First-principles data

We ran r2SCAN meta-GGA on CaBe2Al2N4 (P4/m) and found that its electronic permittivity by r2SCAN is 4.78.